First-principles data

* 1T-PtS$_2$ [P-3m1]: GW (G0W0@HSE06) theoretical direct gap E$_g$,dir 1.793 eV
* W3Cr [Fm-3m]: PBEsol (remark: without LO-TO splitting) highest optical phonon frequency at Γ 253 cm⁻¹
* F$_6$In$_2$Zr [C2/m], uniaxially strained by +1% along [100]: r2SCAN (remark: doubtful: the cell may not be fully relaxed) mean atomic volume 20 A^3/atom
* Cd2PbS2Se [P1]: PBEsol bulk modulus K 33 GPa